Sr2AgAl3Ge4 (P-4m2) by r²SCAN => reflectance (450 nm) 54 %, reflectance (550 nm) 51 %, reflectance (633 nm) 51 %, reflectance (650 nm) 51 %
Cs₅H₃At₂ (C2/m, no. 12) by r²SCAN+rVV10 => theoretical band gap 3.00 eV
LiTlCeBr₆ (P3̄1c, no. 163) by r²SCAN+rVV10 => hole mass (in the ab plane) 1.1 m_e, hole mass (along c) 0.71 m_e
CrMn₂B₆ (Immm, no. 71) by r²SCAN => mean Bader basin volume (Cr) 8.2 Å³, mean Bader basin volume (Mn) 8.0 Å³, mean Bader basin volume (B) 7.0 Å³
La5RhGa2 (Pbam) by r²SCAN => theoretical band gap 0.00 eV
MnCoCuGe₂ (Pmma, no. 51) by r²SCAN => formation energy -0.09 eV per atom
Tl₂CaMnI₆ (R3, no. 146) by r²SCAN+U+rVV10 => sizes of spin moments (with spin-orbit coupling, Mn) 4.62 μB
CrRhPt₂ (I4̄m2, no. 119) by r²SCAN => mean Bader basin volume (Cr) 9.5 Å³, mean Bader basin volume (Rh) 14.5 Å³, mean Bader basin volume (Pt) 16.8 Å³
LaMgAuZn₂ (Imm2, no. 44) by r²SCAN => unscreened plasma energy of free electrons 5.26 eV, least unscreened plasma energy over polarisations 4.40 eV, lowest plasmon 11.59 eV, plasmonic quality −ε1/ε2 at 633 nm 0.55, sunlight absorbed by an opaque piece 32 %, daylight through a 10 nm film 30 %
Sr₃Zn₂Ga₄ (P6̄m2, no. 187) by r²SCAN => electrons per atom (filled shells, Zn 3d) 10, band centre from the Fermi level (filled shells, Zn 3d) -7.30 eV, electrons per atom (filled shells, Ga 4s) 1.3, band centre from the Fermi level (filled shells, Ga 4s) -6.27 eV, electrons per atom (filled shells, Ga 4p) 2.8, band centre from the Fermi level (filled shells, Ga 4p) -1.90 eV
Pd₈Sn (I4/mmm, no. 139) by r²SCAN => plasma frequency 5.45 eV, rms Fermi velocity 3.99 ×10⁵ m/s, resistivity times mean free path 8.21 ×10⁻¹⁶ Ω m², lowest plasma frequency 5.19 eV, highest plasma frequency 5.92 eV, resistivity times mean free path along best axis 6.94 ×10⁻¹⁶ Ω m²
AsTe3 (R-3m) by r²SCAN+rVV10 => mean Bader basin volume (As) 22.8 Å³, mean Bader basin volume (Te) 30.3 Å³
Ta3NbS8 (R-3m) by r²SCAN+rVV10 => mean Bader charge (Ta) 1.98 e, mean Bader charge (Nb) 1.80 e, mean Bader charge (S) -0.97 e
BaPbOS (Pca2₁, no. 29) by r²SCAN+rVV10 => formation energy -1.79 eV per atom
C₁₀H₁₂As₂Cl₄O₂S₂ (P2₁/c, no. 14) by r²SCAN+rVV10 => formation energy -0.30 eV per atom
Zr₃Zn₃Al (Imm2, no. 44) by r²SCAN => states at the Fermi level 0.69 per eV per atom
Mg₉ZnGa₂ (P4/mmm, no. 123) by r²SCAN => unscreened plasma energy of free electrons 7.25 eV, least unscreened plasma energy over polarisations 6.95 eV, lowest plasmon 11.99 eV, plasmonic quality −ε1/ε2 at 633 nm 1.9, sunlight absorbed by an opaque piece 16 %, daylight through a 10 nm film 20 %
Y₆Rh₂Al (Immm, no. 71) by r²SCAN => electrons per atom (filled shells, Y 4d) 2.0, band centre from the Fermi level (filled shells, Y 4d) -1.66 eV, electrons per atom (filled shells, Rh 4d) 8.4, band centre from the Fermi level (filled shells, Rh 4d) -2.69 eV, electrons per atom (filled shells, Al 3p) 2.5, band centre from the Fermi level (filled shells, Al 3p) -1.68 eV
Na₂UCl₆ (P4₂/mnm, no. 136) by r²SCAN+U => site moments (U) 1.89 μB
Ba₂ZnGe₃ (P6₃/mmc, no. 194) by r²SCAN => theoretical band gap 0.00 eV
NaTlWS₄ (P2₁/m, no. 11) by r²SCAN+rVV10 => electron effective mass 1.10 electron masses
YCoC2 (Cc) by r²SCAN => nearest neighbours (C–C) 1.38 Å, nearest neighbours (Co–C) 1.90 Å, nearest neighbours (Y–C) 2.61 Å
Hf3ZrBN3 (Pm-3m) by r²SCAN => mean Bader basin volume (Hf) 11.5 Å³, mean Bader basin volume (Zr) 11.4 Å³, mean Bader basin volume (B) 14.2 Å³, mean Bader basin volume (N) 12.6 Å³
RuTe8Cl2 (C2/c) by r²SCAN => r2SCAN gap without the coupling 0.32 eV